Calculated properties

| Compound | System | Functional | Remark | Frequency of the soft mode polarized along a [cm⁻¹] | Soft-mode frequency ω_s in the b direction [cm⁻¹] | Soft-mode frequency along the c axis [cm⁻¹] | Relative weight of the soft mode in the phonon part of the permittivity (E ∥ a) | Ratio of the soft-mode dielectric strength to the ionic permittivity along b | Ratio of the soft-mode dielectric strength to the ionic permittivity along c |
|---|---|---|---|---|---|---|---|---|---|
| 8-formula-unit CaTiO3 perovskite supercell with 2 Zr substituted for Ti | P1, one SQS, σ_ij = 0, pseudocubic frame with a ≤ b ≤ c | DFT-PBEsol | the same calculation in r2SCAN+rVV10 missed its lab check; functionals give different space groups; the cell is polar, so this may be a frozen ferroelectric's response | 44 | 115 | 48 | 0.66 | 0.38 | 0.13 |